DFT results

Formula & Symmetry & Case & Theory & Density of states within about 0.4 eV of the Fermi level [states/eV per atom] \\
\hline
orthorhombic Ti (titanium) & Cmmm, No. 65 & substitutional hafnium impurity (14-fold site), biaxial ε_∥ = +3% on (10-10), 8.33% Hf & r²SCAN+D3(BJ) & 0.990 \\